Calculated properties

AlSBr in C2/m
functional: HSE06+BSE
electron–hole binding energy of the lowest direct excitonic state: 0.676 eV
n(589 nm) with excitonic effects: 2.144

delafossite LaCuO2 in R-3m
functional: HSE06+BSE
remark: doubtful
electron–hole binding energy of the lowest direct excitonic state: 0.698 eV
lowest dipole-allowed exciton energy: 3.226 eV
n(589 nm) with excitonic effects: 2.300